Simulation summary

AM05 gives Na3Bi2SbTe6 [C2/m] (remark: doubtful: it includes the strain energy of another functional's geometry) a NaBiTe2–NaSbTe2 mixing energy (R-3m endmembers as reference) of 0.628 meV per atom.